{"compound": "Ba2Ca2Sn2AsP3", "space_group": "Cm", "method": "HSE06", "formation energy referenced to the Cmc21 phases of BaCaSnAs2 and BaCaSnP2 [meV atom⁻¹]": 6.901}